r²SCAN+rVV10 with HSE06 band edges run on cubic CoCr2O4(100)/rock-salt MgO(100) interface finished: hole barrier from CoCr2O4 into MgO = 0.246 eV, electron barrier from MgO into CoCr2O4 = -2.59 eV